formula & space group & method & remark & formation energy referenced to the I4mm phases of CaZn$_{3}$Ga and CaZn$_{3}$In [meV atom⁻¹] \\
\hline
Ga$_{2}$InZn$_{9}$Ca$_{3}$ & Fmm2 & optB88-vdW & doubtful: it includes the strain energy of another functional's geometry & -1.803 \\